Relaxed structures from a DFT study of C on Si's site near the interface of nitrided SiO2 on the polar faces of 4H-SiC

They can include metastable forms and reference structures, such as a clean host or a free molecule. Learned potentials proposed many of the starting structures, and made any amorphous part.

A periodic cell (C167H6N26O124Si243), relaxed in HSE06:
566
Lattice="10.6704 11.089 0 -11.524 11.089 0 -0.4669 -0.38 26.8402" pbc="T T T"
C -3.533 11.786 0.564
C 7.55 11.78 0.561
C 3.282 7.332 0.689
C 0.195 7.938 0.701
C 1.624 13.112 0.694
C -9.496 13.153 0.712
C 2.86 18.378 0.705
C -0.228 19.022 0.681
C -0.979 2.93 0.811
C -4.766 6.514 0.766
C -1.378 14.012 0.806
C -5.199 17.627 0.756
C 1.206 5.059 0.867
N -2.726 8.782 0.913
N 8.372 8.784 0.906
N -5.692 9.564 0.893
N 5.404 9.567 0.894
N -0.55 10.96 0.921
N 10.541 10.965 0.912
N -6.518 12.465 0.941
C 0.794 16.137 0.877
N -1.855 5.818 1.031
N -8.649 10.247 0.957
N 2.45 10.238 0.969
N 4.584 12.458 0.951
N -4.426 14.695 0.977
N 6.665 14.691 0.996
N -7.331 15.373 0.979
N 3.767 15.365 0.995
N -2.275 16.905 1.012
Si -6.073 7.852 1.305
Si 5.019 7.865 1.313
Si -1.054 9.281 1.319
Si -3.995 10.004 1.277
Si 7.101 10.004 1.277
Si -1.788 12.214 1.327
Si 9.296 12.215 1.32
Si 1.561 19.635 1.341
Si -1.48 20.37 1.307
Si 0.759 3.331 1.429
Si 2.943 5.528 1.405
Si -3.055 7.072 1.422
Si 1.983 8.55 1.363
Si -6.96 10.757 1.381
Si 4.137 10.754 1.387
Si -9.949 11.413 1.366
Si 1.154 11.4 1.379
Si -4.842 12.99 1.364
Si 6.254 12.985 1.375
Si -7.766 13.679 1.373
Si 3.337 13.666 1.377
Si 0.355 14.401 1.421
Si -2.741 15.216 1.433
Si -5.681 15.87 1.432
Si 2.521 16.601 1.441
Si -3.48 18.162 1.41
Si -2.327 4.13 1.452
Si -0.168 6.245 1.485
Si 5.413 15.862 1.456
Si -0.586 17.328 1.475
C -6.107 7.772 3.215
C 4.986 7.776 3.218
C -0.975 9.236 3.228
C -3.971 10.028 3.202
C 7.127 10.026 3.201
C -1.84 12.218 3.228
C 9.254 12.219 3.224
C 1.562 19.584 3.237
C -1.399 20.324 3.218
C 0.743 3.333 3.296
C -2.269 4.084 3.316
C 2.881 5.573 3.283
C -0.124 6.284 3.333
C -3.123 7.054 3.295
C 1.983 8.499 3.252
C -6.958 10.733 3.264
C 4.139 10.731 3.27
C -9.947 11.469 3.255
C 1.15 11.465 3.265
C -4.814 12.945 3.252
C 6.282 12.942 3.261
C -7.813 13.682 3.265
C 3.285 13.676 3.271
C 0.326 14.414 3.293
C -2.69 15.171 3.301
C -5.668 15.92 3.3
C 5.427 15.915 3.318
C 2.456 16.651 3.307
C -0.547 17.372 3.324
C -3.547 18.142 3.284
Si 0.298 1.604 3.889
Si 2.452 3.834 3.909
Si -0.552 4.558 3.932
Si -3.543 5.327 3.935
Si 4.58 6.063 3.907
Si 1.587 6.786 3.916
Si -1.412 7.536 3.918
Si -4.402 8.297 3.874
Si 6.697 8.295 3.87
Si -7.391 9.005 3.874
Si 3.703 9.006 3.881
Si 0.716 9.738 3.89
Si -2.262 10.485 3.859
Si 8.837 10.483 3.854
Si -5.25 11.23 3.889
Si 5.848 11.226 3.893
Si -8.24 11.96 3.898
Si 2.858 11.957 3.905
Si -0.127 12.691 3.894
Si -3.117 13.439 3.896
Si 7.979 13.438 3.902
Si -6.098 14.181 3.9
Si 4.998 14.176 3.91
Si 2.027 14.915 3.92
Si -0.974 15.643 3.922
Si -3.966 16.414 3.922
Si 4.155 17.151 3.918
Si 1.162 17.874 3.915
Si -1.836 18.624 3.909
Si 0.293 20.827 3.878
C 0.299 1.607 5.781
C 2.446 3.837 5.794
C -0.55 4.568 5.809
C -3.542 5.324 5.813
C 4.578 6.062 5.794
C 1.586 6.789 5.804
C -1.412 7.536 5.802
C -4.404 8.283 5.78
C 6.694 8.281 5.775
C -7.389 9.004 5.78
C 3.708 9.004 5.784
C 0.723 9.736 5.784
C -2.263 10.479 5.763
C 8.835 10.478 5.759
C -5.25 11.227 5.788
C 5.848 11.225 5.791
C -8.236 11.963 5.79
C 2.862 11.962 5.797
C -0.128 12.696 5.784
C -3.113 13.439 5.787
C 7.984 13.438 5.792
C -6.092 14.183 5.788
C 5.004 14.182 5.797
C 2.02 14.923 5.803
C -0.975 15.655 5.802
C -3.967 16.412 5.803
C 4.152 17.152 5.803
C 1.16 17.879 5.803
C -1.837 18.625 5.795
C 0.299 20.825 5.776
Si 0.736 3.335 6.408
Si -2.265 4.083 6.411
Si 2.875 5.562 6.415
Si -0.129 6.303 6.414
Si -3.12 7.05 6.425
Si -6.104 7.784 6.423
Si 4.993 7.782 6.418
Si 2.005 8.512 6.427
Si -0.982 9.257 6.418
Si -3.97 9.999 6.411
Si 7.128 9.997 6.409
Si -6.958 10.729 6.415
Si 4.14 10.728 6.418
Si -9.944 11.459 6.399
Si 1.153 11.459 6.404
Si -1.835 12.198 6.397
Si 9.263 12.197 6.396
Si -4.818 12.949 6.417
Si 6.279 12.947 6.421
Si -7.797 13.691 6.408
Si 3.3 13.689 6.416
Si 0.309 14.423 6.411
Si -2.691 15.171 6.405
Si -5.673 15.912 6.419
Si 5.424 15.912 6.427
Si 2.448 16.652 6.418
Si -0.555 17.391 6.409
Si -3.546 18.137 6.418
Si 1.579 19.602 6.424
Si -1.407 20.346 6.411
C -1.407 1.104 8.274
C 0.737 3.337 8.29
C -2.27 4.09 8.282
C -5.249 4.823 8.315
C 2.878 5.562 8.293
C -0.134 6.31 8.29
C -3.116 7.046 8.317
C -6.105 7.779 8.315
C 4.992 7.777 8.309
C -9.091 8.512 8.322
C 2.005 8.511 8.324
C -0.979 9.261 8.31
C -3.971 9.995 8.305
C 7.127 9.994 8.302
C -6.958 10.727 8.312
C 4.139 10.727 8.313
C -9.939 11.454 8.279
C 1.157 11.454 8.283
C -1.835 12.193 8.275
C -4.818 12.952 8.306
C 6.279 12.952 8.309
C -7.79 13.693 8.287
C 3.307 13.694 8.293
C 0.31 14.426 8.292
C -2.696 15.178 8.277
C -5.676 15.91 8.308
C 2.452 16.652 8.296
C -0.56 17.398 8.286
C -3.542 18.133 8.31
C -1.404 20.349 8.305
Si -1.004 2.838 8.864
Si -3.966 3.594 8.938
Si 1.164 5.097 8.888
Si -1.829 5.806 8.935
Si -4.824 6.548 8.948
Si -2.685 8.774 8.943
Si -5.677 9.496 8.949
Si 5.42 9.495 8.944
Si -11.639 10.984 8.933
Si -0.543 10.984 8.936
Si -3.538 11.719 8.934
Si 7.56 11.718 8.933
Si -6.526 12.456 8.938
Si 4.571 12.456 8.94
Si -9.488 13.168 8.884
Si 1.609 13.168 8.887
Si -1.431 13.927 8.864
Si -4.392 14.682 8.933
Si -7.379 15.416 8.945
Si 0.738 16.186 8.888
Si -2.255 16.893 8.93
Si -5.251 17.635 8.941
Si -0.135 19.111 8.95
Si -3.111 19.861 8.937
Si -7.809 7.28 8.958
Si 3.288 7.279 8.955
Si 0.291 8.022 8.953
Si -8.667 10.236 8.954
Si 2.43 10.236 8.955
Si 3.718 15.417 8.951
C -1.012 2.837 10.712
C 1.166 5.111 10.749
C -9.477 13.157 10.744
C 1.621 13.158 10.746
C -1.438 13.925 10.712
C 0.74 16.199 10.749
C -3.958 3.6 10.831
C -1.824 5.803 10.837
C -4.82 6.548 10.844
C -2.681 8.783 10.836
C -5.682 9.486 10.849
C 5.415 9.484 10.843
C -11.631 10.994 10.837
C -0.534 10.994 10.84
C -3.535 11.724 10.831
C 7.562 11.724 10.829
C -6.53 12.456 10.833
C 4.567 12.457 10.833
C -4.384 14.687 10.828
C -2.25 16.89 10.831
C -5.247 17.633 10.835
C -3.109 19.869 10.829
C -7.817 7.272 10.864
C 3.281 7.271 10.86
C 0.28 8.019 10.861
C -8.672 10.23 10.866
C 2.424 10.23 10.864
C -7.376 15.418 10.854
C 3.722 15.421 10.859
C -0.147 19.108 10.858
Si 0.733 3.337 11.14
Si 0.307 14.425 11.14
Si -1.387 1.146 11.434
Si -2.23 4.065 11.439
Si -3.104 7.052 11.44
Si 7.12 10.001 11.449
Si -1.814 12.235 11.436
Si -4.823 12.963 11.441
Si 6.274 12.964 11.439
Si -2.657 15.153 11.435
Si -3.532 18.138 11.431
Si -5.23 4.825 11.481
Si 2.845 5.542 11.487
Si -0.12 6.279 11.492
Si -6.111 7.753 11.496
Si 4.987 7.751 11.488
Si -9.112 8.497 11.486
Si 1.986 8.496 11.484
Si -0.977 9.283 11.477
Si -3.976 10.003 11.457
Si -6.955 10.728 11.463
Si 4.141 10.727 11.458
Si -9.933 11.486 11.501
Si 1.164 11.486 11.502
Si -7.819 13.69 11.459
Si 3.279 13.692 11.461
Si -5.658 15.911 11.475
Si 2.418 16.632 11.492
Si -0.546 17.367 11.487
Si -1.406 20.371 11.471
C 0.734 3.332 12.863
C 0.308 14.42 12.864
C -1.369 1.174 13.332
C -3.093 7.067 13.305
C -3.984 10.014 13.345
C 7.109 10.012 13.334
C 4.138 10.714 13.347
C -1.795 12.262 13.335
C -4.839 12.976 13.312
C 6.258 12.977 13.308
C -3.524 18.149 13.294
C -2.192 4.052 13.358
C -5.187 4.836 13.397
C 2.825 5.503 13.423
C -0.128 6.257 13.449
C -6.129 7.724 13.418
C 4.971 7.721 13.408
C -9.131 8.488 13.371
C 1.971 8.486 13.369
C -0.98 9.318 13.386
C -6.957 10.714 13.355
C -7.835 13.703 13.368
C 3.262 13.705 13.368
C -2.62 15.139 13.354
C -5.617 15.921 13.39
C 2.397 16.595 13.43
C -0.553 17.344 13.442
C -1.414 20.405 13.379
C -9.931 11.51 13.489
C 1.167 11.509 13.488
Si 0.359 1.843 13.886
Si -2.69 2.359 13.925
Si 2.211 3.737 13.878
Si -0.372 4.385 13.895
Si -3.426 5.34 13.926
Si -7.416 8.986 13.931
Si 3.688 8.983 13.921
Si -2.289 10.557 13.948
Si 8.801 10.557 13.939
Si 5.828 11.253 13.94
Si -0.067 12.932 13.887
Si -3.116 13.448 13.927
Si 1.784 14.828 13.88
Si -0.799 15.474 13.891
Si -3.857 16.423 13.918
Si -1.415 7.596 13.971
Si -4.397 8.269 13.97
Si 6.7 8.266 13.961
Si -5.265 11.255 13.952
Si -8.187 11.981 14.005
Si 2.909 11.981 13.999
Si -6.103 14.218 13.988
Si 4.996 14.22 13.989
Si -1.846 18.675 13.951
Si -6.545 5.963 14.057
Si 4.553 5.961 14.05
Si 1.57 6.734 14.081
Si -10.383 9.748 14.063
Si 0.723 9.746 14.067
Si 1.14 17.828 14.088
C 0.737 3.3 15.176
C 0.308 14.392 15.177
H 6.714 8.261 15.44
O -3.12 5.476 15.535
H -4.385 8.265 15.45
O 3.499 8.938 15.543
O -3.561 16.548 15.529
O -2.71 2.188 15.565
O -7.62 8.947 15.553
O -2.533 10.735 15.586
O 8.546 10.74 15.572
O -7.875 12.062 15.628
O 3.214 12.062 15.622
O -3.128 13.276 15.566
O 4.547 5.672 15.69
N -1.58 7.809 15.69
N -5.213 11.508 15.698
N 5.871 11.504 15.682
N -6.151 14.196 15.749
O 4.12 16.761 15.696
N -2.019 18.872 15.663
N 0.753 9.431 15.81
N 4.947 14.195 15.75
N 0.298 20.528 15.808
N 1.645 6.798 15.86
N 1.203 17.901 15.871
Si -3.588 11.842 16.2
Si 7.491 11.841 16.189
H 0.722 3.269 16.263
Si 2.143 8.441 16.279
Si -8.978 8.46 16.294
Si -6.463 12.561 16.296
Si 4.628 12.557 16.287
H 0.291 14.365 16.265
Si -2.087 6.338 16.433
Si -2.537 17.419 16.426
O -0.72 5.45 16.68
Si -0.587 8.8 16.727
Si -6.515 15.584 16.73
Si 4.594 15.586 16.734
O -1.166 16.547 16.703
Si -1.054 19.874 16.691
Si 0.625 6.255 17.173
Si 0.178 17.363 17.183
O -4.958 5.185 17.696
O 0.039 7.672 17.722
O -5.397 16.259 17.7
O -3.311 17.873 17.74
O -0.402 18.789 17.722
O -2.845 6.761 17.765
O 2.59 8.448 17.808
O -8.538 8.505 17.825
O -3.562 11.934 17.782
O 7.479 11.939 17.77
O -7.6 15.021 17.842
O -1.767 20.787 17.821
O -1.156 9.746 17.914
O -6.617 12.618 17.913
O 4.475 12.601 17.902
O 3.52 15.022 17.853
Si -4.203 6.346 18.52
Si -4.64 17.419 18.524
O 1.154 5.661 18.613
O 0.724 16.76 18.61
O 5.957 7.641 18.734
O -5.103 7.681 18.688
O 0.337 0.62 18.798
Si -7.511 13.687 18.773
Si 3.59 13.674 18.764
O -0.161 11.832 19.025
O -8.985 13.08 19.021
O 2.104 13.094 18.995
Si -1.49 21.561 19.206
Si 2.456 8.877 19.341
O -5.058 10.347 19.314
O 6.068 10.298 19.336
Si -1.012 10.486 19.349
Si -3.854 11.44 19.282
Si 7.208 11.454 19.277
Si -8.611 8.866 19.382
O 2.046 10.439 19.364
O -8.973 10.437 19.493
Si -9.789 11.832 19.609
Si -5.532 8.84 19.735
Si 1.331 11.864 19.658
Si 5.528 8.816 19.761
O -2.512 10.739 19.803
O 8.613 10.881 19.788
O -3.664 5.797 19.933
O -4.056 16.846 19.907
Si 0.666 6.399 20.018
O -7.12 8.742 19.978
O 3.933 8.797 19.973
Si 0.264 17.468 20.036
O -0.969 6.201 20.121
O 1.404 7.867 20.061
O 6.964 12.791 20.147
O -1.373 17.304 20.149
O 1.024 18.922 20.095
O -4.036 12.787 20.154
O -6.872 13.918 20.233
O 4.226 13.858 20.228
O -0.795 20.895 20.549
O -0.291 9.896 20.735
Si -2.302 5.496 20.753
Si -2.709 16.591 20.764
O -2.194 3.867 20.852
O -2.557 14.967 20.898
O -4.825 8.483 21.133
O 6.162 8.424 21.188
O -10.187 11.985 21.187
Si -3.187 2.678 21.341
O 1.16 11.978 21.28
O 1.175 5.735 21.408
Si -3.564 13.774 21.358
O 0.775 16.746 21.4
Si -10.919 10.671 21.834
Si -6.373 13.741 21.757
Si 4.678 13.685 21.766
O 6.116 14.413 21.934
O -4.932 14.47 21.897
Si 0.347 10.757 22.001
O 7.517 10.43 22.144
O -2.545 6.09 22.227
O -3.352 10.367 22.198
O 4.897 12.148 22.242
O -6.082 12.2 22.176
O -3.005 17.223 22.212
O -2.432 1.811 22.485
Si -4.424 9.21 22.502
Si 6.558 9.198 22.531
O -2.856 12.899 22.526
O 3.538 14.275 22.726
O -0.628 -0.045 22.785
O -9.83 9.943 22.789
O -7.489 14.28 22.782
O -0.899 11.233 22.887
Si 1.264 5.872 23.01
O 1.405 10.016 23.026
Si 8.496 11.384 22.994
Si 0.848 16.867 23.005
Si -2.481 11.412 23.052
O -5.708 9.852 23.23
O 5.255 9.783 23.286
O 1.873 4.479 23.516
Si -3.385 6.573 23.497
O 2.208 7.1 23.467
O -3.771 8.122 23.451
O 7.356 8.184 23.465
Si -6.21 11.345 23.541
Si -3.825 17.704 23.495
O 1.89 18.006 23.466
Si 4.737 11.271 23.591
O 1.378 15.46 23.569
O -4.723 5.681 23.683
O -5.207 16.877 23.667
O -0.55 17.207 23.73
O -0.14 6.104 23.761
O -7.768 11.298 23.879
O 3.138 11.257 23.859
Si 3.187 3.733 24.037
Si 2.746 14.764 24.031
Si -9.05 10.375 24.148
C 2.087 10.436 24.178
O 4.494 7.423 24.639
O -2.883 11.08 24.602
O 8.112 11.077 24.552
O -6.527 7.32 24.679
O 4.149 4.768 24.821
Si -5.824 5.866 24.838
Si 5.215 5.978 24.826
O -2.493 6.503 24.822
Si -8.121 7.53 24.796
Si 2.914 7.75 24.755
O 5.619 11.9 24.83
O -5.359 11.964 24.792
O 3.745 15.778 24.794
O -2.915 17.545 24.802
O -8.546 9.063 24.919
O 2.555 9.329 24.855
O 1.229 11.138 25.015
O 2.251 13.601 25.041
O -8.914 13.682 25.036
Si -1.006 6.029 25.122
O -9.994 11.254 25.11
Si -1.412 17.102 25.097
O -0.076 2.151 25.22
O -0.437 13.153 25.228
O -2.859 2.328 25.362
O -3.21 13.432 25.358
O -1.153 4.445 25.483
Si -3.902 11.944 25.531
Si 7.114 11.926 25.519
O -1.488 15.51 25.457
Si 1.07 12.659 25.635
Si 1.42 1.679 25.671
Si -1.395 2.885 25.831
Si -1.736 13.951 25.824
O 2.476 6.971 26.122
O 2.106 17.817 26.142
O -0.75 18.205 26.13
O -5.008 5.877 26.224
O -0.333 7.12 26.154
O -5.47 17.086 26.198
H 0.757 4.681 26.617
H 0.373 15.77 26.628
